- Sr$_2$GeSbTe$_5$ (Cmc2$_1$, no. 36): r2SCAN+rVV10 minimum Ge–Te interatomic distance 2.63 Å, minimum Sb–Te interatomic distance 2.89 Å, minimum Sr–Te interatomic distance 3.36 Å
- V$_6$FeRu$_5$ (Immm, no. 71): DFT (r2SCAN) minimum V–Fe interatomic distance 2.53 Å, minimum V–Ru interatomic distance 2.56 Å
- Ba2S (P42/mnm): r2SCAN+rVV10 minimum Ba–S interatomic distance 3.13 Å
- Li4Co3Mn(PO4)4 (Pm): r2SCAN+U minimum P–O interatomic distance 1.52 Å, minimum Co–O interatomic distance 2.06 Å, minimum Li–O interatomic distance 2.07 Å, minimum Mn–O interatomic distance 2.11 Å
- Fe$_2$IrCu (Cmmm, no. 65): DFT (r2SCAN) minimum Fe–Cu interatomic distance 2.59 Å, minimum Fe–Ir interatomic distance 2.59 Å
- YbRuRhGe$_2$ (I$\bar{4}$m2, no. 119): DFT (r2SCAN) minimum Rh–Ge interatomic distance 2.42 Å, minimum Ru–Ge interatomic distance 2.42 Å, minimum Yb–Ge interatomic distance 3.23 Å
- BiMgRuO$_6$ (P$\bar{3}$1c, no. 163): DFT (r2SCAN) minimum Ru–O interatomic distance 1.94 Å, minimum Bi–O interatomic distance 2.13 Å, minimum Mg–O interatomic distance 2.16 Å
- Ca2YMg (P4mm): DFT (r2SCAN) minimum Y–Mg interatomic distance 3.29 Å, minimum Ca–Mg interatomic distance 3.42 Å, minimum Ca–Y interatomic distance 3.77 Å